Computed values

α-cristobalite SiO₂(101) surface with 4.9 single silanol groups per nm², band of the O-C stretch of CH3 bonded to O (mixed with the Hf-O stretch of O bonded to C and Hf; the higher in wavenumber of 2 such; one mode per cell) at the reacting site after the step O-Hf(OMe)3* + H2S → O-Hf(OMe)2(SH)* + MeOH (earlier: Hf(OMe)4 monomer binds at O-H and loses OMe as MeOH), cell area 1.6 nm²
functional: rev-vdW-DF2
remark: not checked against measurements; the product may have lower forms
I_IR per cell (E ⊥ surface): 70 km/mol

H-terminated Si(100)-(2×1) (one H per dimer atom), band of the C-C stretch of CH3 bonded to C (mixed with the rock of CH3 bonded to C; the 3rd highest in wavenumber of 3 such; 4 modes per cell) at the reacting site after the step Si-H* + Hf(NEt2)4 → Si-Hf(NEt2)3* + HNEt2, cell area 1.2 nm²
functional: r²SCAN+rVV10
remark: not checked against measurements; the product may have lower forms
I_IR per cell (E ⊥ surface): 1.7 km/mol

β-Si3N4(0001) with 6.0 NH2 and 6.0 NH per nm², band of the Hf-N stretch of NH2 bonded to Hf (the lower in wavenumber of 2 such; one mode per cell) at the reacting site before the step N-HfCl(NH2)2* + NH3 → N-Hf(NH2)3* + HCl (earlier: HfCl4 binds at N-H and loses Cl as HCl, then NH3 replaces the grafted group's Cl with NH2, releasing HCl (twice)), 1.5 nm² cell
functional: rev-vdW-DF2
remark: not checked against measurements; less sure, as it couples to atoms that were held
I_IR per cell (E ⊥ surface): 14 km/mol

hydroxylated monoclinic HfO₂(1̄11) with terminal and bridging OH densities of 2.3 and 2.3 nm⁻² respectively, band of the skeletal bend at Mo bonded to Cl and four O (mixed with the skeletal bend at Hf bonded to seven O; one mode per cell) at the reacting site after the step O-H* + MoO2Cl2 → O-MoO2Cl* + HCl, cell area 1.3 nm²
functional: rev-vdW-DF2
remark: not checked against measurements; the product may have lower forms; less sure, as it couples to atoms that were held
I_IR per cell (E ⊥ surface): 0.2 km/mol